Task: estimate the PBEsol result for C substituting for O (site 1 of 3) in BaTiO3 in Pmm2 (under +1.5% of biaxial strain in the (100) plane, 8.33% C).
Answer: net spin moment of the cell 2 μB and largest spin moment on one atom 0.690 μB

Q: What does GW (G0W0@PBE) give for Be3Te2S in Cc?
A: The calculated band gap is 2.8 eV.